{"formula": "MoNiAg2Al6", "sg": "Amm2", "case": "at 9 GPa", "xc": "HISS", "density of states within about 0.2 eV of the Fermi level [states/eV per atom]": 0.164}
{"formula": "Nb2Ni2Zn3", "sg": "C2/m", "case": "+2% uniaxial strain along [010]", "xc": "WC", "density of states within about 0.2 eV of the Fermi level [states/eV per atom]": 0.646}
{"formula": "Nb4Mn", "sg": "I4/m", "case": "on the lattice of V4Mn", "xc": "HSE06", "density of states within about 0.2 eV of the Fermi level [states/eV per atom]": 0.528}
{"formula": "Sr4AuIn3", "sg": "Pmm2", "xc": "PBEsol", "remark": "doubtful: it relaxed to a cell whose proportions differ from the given one's by over 8%", "density of states within about 0.2 eV of the Fermi level [states/eV per atom]": 0.704, "shear modulus (Hill average) [GPa]": 15.03, "Young's modulus (Hill average) [GPa]": 38.72, "Poisson's ratio (Hill average)": 0.288, "longitudinal speed of sound in a polycrystal [km/s]": 2.981, "transverse speed of sound in a polycrystal [km/s]": 1.627}
{"formula": "Zr6C3N", "sg": "C2", "xc": "PBEsol", "density of states within about 0.2 eV of the Fermi level [states/eV per atom]": 0.485}
{"formula": "NiAuAgIn2", "sg": "P3m1", "case": "-3% uniaxial strain along [11-20]", "xc": "r2SCAN", "density of states within about 0.2 eV of the Fermi level [states/eV per atom]": 0.450, "energy relative to the unstrained cell [meV/atom]": 1.231, "uniaxial stress, positive in tension [GPa]": -0.475}
{"formula": "MgHfPtZn", "sg": "P42/mmc", "case": "+3.6% biaxial strain in the (001) plane, other dimensions held", "xc": "mBEEF", "density of states within about 0.2 eV of the Fermi level [states/eV per atom]": 0.463, "energy relative to the unstrained cell [meV/atom]": 28.57, "mean in-plane stress, positive in tension [GPa]": 7.134}
{"formula": "RhPt8", "sg": "I4/mmm", "case": "+1.5% uniaxial strain along [001]", "xc": "BLYP", "density of states within about 0.2 eV of the Fermi level [states/eV per atom]": 1.905}